First-principles data

formula & symmetry & case & functional & remark & surface energy [J/m²] \\
\hline
Ni$_5$As$_3$ & #15 & (11$\bar{2}$)-oriented surface, no spin & r²SCAN & - & 0.78 \\
In$_2$Se$_2$S & #109 & (310)-oriented surface & r2SCAN+rVV10 & perhaps lowered by a distortion & 0.50 \\
LaMgGa & P-62m & (11-21) surface & r²SCAN & - & 0.98 \\
Zn$_2$Hf$_2$GeSi & #31 & (012)-oriented surface & r²SCAN & - & 1.51 \\